DFT results

Q: What does DFT-PBEsol give for SrAg$_{2}$S$_{2}$ (space group I4$_{1}$/amd, No. 141) (under uniaxial strain of -1% in the [110] direction)?
A: The volume per atom is 23 Å^3/atom.

Q: What does hybrid DFT (HSE06) give for TaMoCN (space group R3m, No. 160) (remark: without LO-TO splitting)?
A: The ω$_{max}$(Γ) is 743 1/cm.

Q: What does DFT-PBEsol give for Zn$_{6}$TiO$_{8}$ (space group Fm$\bar{3}$m, No. 225)?
A: The effective mass of electrons is 0.24 mₑ.

Q: What does DFT-PBEsol give for Zn4Si (space group I4/m)?
A: The volume per atom is 14 Å^3/atom.